Simulation summary

We ran r2SCAN+rVV10 on C<sub>15</sub>H<sub>8</sub>ClNO<sub>2</sub> (space group P-1, no. 2) and found that its convex hull distance ΔE<sub>hull</sub> is 280 meV atom⁻¹, its atomisation energy per atom is 5.53 eV atom⁻¹ and its density is 1.65 g/cc.
We ran HSE on C<sub>15</sub>H<sub>13</sub>ClN<sub>4</sub>O (space group P-1, no. 2) and found that its computed E<sub>g</sub> (direct) is 4.28 eV and its computed fundamental gap including spin–orbit effects is 4.24 eV.
We ran r2SCAN+U on CsFeF<sub>3</sub> (space group C2/c, no. 15) and found that its electron effective mass along [001] is 20 m_e and its electron m* (∥ a) is 37 m_e.
When La<sub>4</sub>Pd<sub>5</sub>Cu<sub>2</sub> (space group P2/m, no. 10) is calculated with r²SCAN, the average Bader volume per La atom is 21.8 Å^3, the average Bader volume per Pd atom is 23.8 Å^3 and the average Bader volume per Cu atom is 18.9 Å^3.
We ran r²SCAN on TiTa3Ga2C2 (space group P3m1) and found that its reflectance at a wavelength of 450 nm is 47 %, its reflectance at a wavelength of 550 nm is 46 %, its reflectance at a wavelength of 633 nm is 49 % and its reflectance at a wavelength of 650 nm is 50 %.
When BaSn4(PO4)6 (space group R-3) is calculated with r2SCAN shifted to the HSE06 gap, the n(E ⊥ c) at 589 nm is 1.64 and the refractive index n<sub>c</sub> at 589 nm is 1.66.
We ran r²SCAN on RhPtSb<sub>2</sub> (space group P-3m1, no. 164) and found that its mean net atomic charge of Rh from Bader analysis is -0.45 e, its mean net atomic charge of Pt from Bader analysis is -0.76 e and its mean net atomic charge of Sb from Bader analysis is 0.60 e.
When La<sub>6</sub>PdSe<sub>5</sub> (space group C2/m, no. 12) is calculated with r2SCAN+rVV10, the lanthanum 5d occupation number per atom is 2.1, the occupied La 5d band centre relative to E<sub>F</sub> is -2.85 eV, the lanthanum 4f occupation number per atom is 0.2, the occupied La 4f band centre relative to E<sub>F</sub> is -2.59 eV, the palladium 4d occupation number per atom is 9.2 and the occupied Pd 4d band centre relative to E<sub>F</sub> is -3.41 eV.
When Y<sub>2</sub>RhSi<sub>3</sub> (space group Fmmm, no. 69) is calculated with r²SCAN, the average Bader volume per Y atom is 15.2 Å^3, the average Bader volume per Rh atom is 24.2 Å^3 and the average Bader volume per Si atom is 20.3 Å^3.
We ran r2SCAN+rVV10 shifted to the HSE06 gap on C<sub>32</sub>H<sub>40</sub>N<sub>2</sub>S<sub>2</sub> (space group P-1, no. 2) and found that its computed E<sub>onset</sub> − E<sub>g</sub> is 0.00 eV, its E<sub>onset</sub> (direct absorption, α = 10/μm) is 2.43 eV, its α at 589 nm (direct transitions only) is 0.00 per μm and its ideal solar conversion efficiency of a 0.5 micron thick PV cell without phonon-assisted absorption is 12.8 %.
We ran r²SCAN on Zn<sub>3</sub>(AsO<sub>4</sub>)<sub>2</sub>·4H<sub>2</sub>O (space group P-1, no. 2) and found that its conduction-band effective mass at 9° to the b direction is 0.40 m_e, its m<sub>e</sub>* (9° from a*) is 0.42 m_e and its effective mass of electrons at an angle of 4° to the normal of the ab plane is 0.49 m_e.
When Zr4FeRu3 (space group P4/mmm) is calculated with r²SCAN, the DOS at E<sub>F</sub> is 0.33 per eV per atom.